Simulation summary

| Crystal | System | Method | Remark | Removal energy of the most easily removed site found, with surface species providing any ligands [eV] |
|---|---|---|---|---|
| reconstructed fluorinated h-La2O3(0001) with F, after adsorption of 1.7 HF per nm² | removal of one surface atom as H2O(g), cell area 1.20 nm² | r2SCAN+rVV10 | not checked against measurements; a rebuilt layer, which a real surface needn't reach; an upper bound | 1.47 |
| initially bare wurtzite ZnO(10-10) with 1.5 O per 100 Å² each replaced by 2 Cl | removal of one surface atom as ZnCl2(g), cell area 1.34 nm² | RPBE//r2SCAN+rVV10 | not checked against measurements; an upper bound | 1.77 |
| I adsorbed on clean Ge(100)-p(2×2) with tilted dimers, 1.6 atoms/nm² | removal of one surface atom as GeI2(g), cell area 1.28 nm² | HSE06//r2SCAN+rVV10 | not checked against measurements; an upper bound | 3.74 |
| initially clean rutile SnO2(110) with 2.3 O atoms per nm² each replaced by 2 F atoms | removal of one surface atom as SnF4(g), cell area 1.29 nm² | r2SCAN+rVV10 | not checked against measurements; an upper bound; sensitive to the slab's thickness | 7.01 |
| GaAs(110) + 5.9 H/nm² (adsorbed on the bare surface) | removal of one surface atom as AsH3(g), cell area 1.35 nm² | r2SCAN+rVV10 | not checked against measurements; an upper bound | 2.88 |
| InP(110) + 2.7 I/nm² (adsorbed on the bare surface) | removal of one surface atom as InI3(g), cell area 1.47 nm² | r2SCAN+rVV10 | not checked against measurements; a rebuilt layer, which a real surface needn't reach; an upper bound | 5.12 |
| clean SrO-terminated tetragonal SrTiO3(001) surface after substitution of 7.4 O nm⁻² by 2 F each | removal of one surface atom as TiF4(g), cell area 1.21 nm² | HSE06//r2SCAN+rVV10 | not checked against measurements; a rebuilt layer, which a real surface needn't reach; an upper bound | 4.66 |
| I adsorbed on clean Si(100)-p(2×2) with tilted dimers, 5.1 atoms/nm² | removal of one surface atom as SiI(g), cell area 1.18 nm² | r2SCAN+rVV10 | not checked against measurements; an upper bound | 5.68 |
| initially bare Ru(10-10), after adsorbing 13.1 F per nm² | removal of one surface atom as RuF5(g), 0.92 nm² cell | rev-vdW-DF2//r2SCAN+rVV10 | not checked against measurements; an upper bound; its electronic state is in doubt; r2SCAN+rVV10's magnetism here may be an artefact | 5.56 |
| ZrN(100) + 2.4 Br/nm² (adsorbed on the bare surface) | removal of one surface atom as ZrBr(g), cell area 0.84 nm² | rev-vdW-DF2//r2SCAN+rVV10 | not checked against measurements; an upper bound | 8.87 |
| 7.5 F/nm² adsorbed on the initially bare 4H-SiC (11-20) surface | removal of one surface atom as CF4(g), cell area 1.07 nm² | HSE06//r2SCAN+rVV10 | not checked against measurements; an upper bound | 8.75 |
| initially bare Au(111), after adsorbing 20.6 Cl per nm² | removal of one surface atom as AuCl3(g), 0.87 nm² cell | rev-vdW-DF2//r2SCAN+rVV10 | not checked against measurements; a lower structure may exist; a rebuilt layer, which a real surface needn't reach; an upper bound | 1.49 |
| clean Si0.5Ge0.5(100)-p(2×2) with asymmetric dimers after uptake of 3.3 Cl/nm² | removal of one surface atom as SiCl(g), cell area 1.23 nm² | rev-vdW-DF2//r2SCAN+rVV10 | not checked against measurements; an upper bound; one random arrangement of the alloy | 4.45 |
| O/Ag(100) with 0.8 O atoms nm⁻² adsorbed on the originally clean surface | removal of one surface atom as AgO(g), cell area 1.33 nm² | rev-vdW-DF2//r2SCAN+rVV10 | not checked against measurements; an upper bound | 4.71 |
| rearranged form of amorphous Si3N4 with F and NH, after adsorbing 1.7 HF per nm² | removal of one surface atom as SiF4(g), cell area 1.16 nm² | rev-vdW-DF2//r2SCAN+rVV10 | not checked against measurements; a rebuilt layer, which a real surface needn't reach; an upper bound; one patch of a glass that a learned potential made | 5.81 |
| initially bare TiN(100), after adsorbing 5.6 I per nm² | removal of one surface atom as TiI(g), 0.71 nm² cell | RPBE//r2SCAN+rVV10 | not checked against measurements; an upper bound | 6.40 |
| initially bare bixbyite Y2O3(111), after adsorbing 9.3 HBr per nm² | removal of one surface atom as H2O(g), 1.94 nm² cell | RPBE//r2SCAN+rVV10 | not checked against measurements; a rebuilt layer, which a real surface needn't reach; an upper bound | 0.29 |
| (001) surface of monoclinic WO3, bare at first, then loaded with 2.8 HBr per nm² | removal of one surface atom as WO2Br2(g), cell area 1.08 nm² | rev-vdW-DF2//r2SCAN+rVV10 | not checked against measurements; an upper bound | 3.64 |
| initially bare diamond(100), with symmetric dimers (2×1), after adsorbing 7.9 Cl per nm² | removal of one surface atom as CCl4(g), 1.01 nm² cell | RPBE//r2SCAN+rVV10 | not checked against measurements; an upper bound; r2SCAN+rVV10's magnetism here may be an artefact | 7.49 |
| F/Pd(111) with 7.6 F atoms nm⁻² adsorbed on the originally clean surface | removal of one surface atom as Pd(g), cell area 0.79 nm² | rev-vdW-DF2//r2SCAN+rVV10 | not checked against measurements; a rebuilt layer, which a real surface needn't reach; an upper bound; its electronic state is in doubt; r2SCAN+rVV10's magnetism here may be an artefact | 4.36 |
| hydroxylated monoclinic ZrO2(001) with 7.5×10¹⁴ bridging OH/cm², after adsorbing 3.7×10¹⁴ HF/cm² | removal of one surface atom as H2O(g), cell area 1.07 nm² | r2SCAN+rVV10 | not checked against measurements; an upper bound | 1.32 |
| initially bare Rh(111), after adsorbing 16.1 F per nm² | removal of one surface atom as RhF(g), 0.75 nm² cell | r2SCAN+rVV10 | not checked against measurements; a rebuilt layer, which a real surface needn't reach; an upper bound; r2SCAN+rVV10's magnetism here may be an artefact | 5.30 |
| initially bare anatase TiO2(001), after adsorbing 5.5 HBr per nm² | removal of one surface atom as TiBr4(g), 1.28 nm² cell | r2SCAN+rVV10 | not checked against measurements; a rebuilt layer, which a real surface needn't reach; an upper bound; the starting surface has a lower form | 3.38 |
| GaN(0001), with OH on three in four of the top Ga atoms and H2O on the rest, after adsorbing 1.9 HF per nm² | removal of one surface atom as NH3(g), 1.05 nm² cell | r2SCAN+rVV10 | not checked against measurements; a rebuilt layer, which a real surface needn't reach; an upper bound; the polar slab has an unscreened field; the starting surface has a lower form | 1.31 |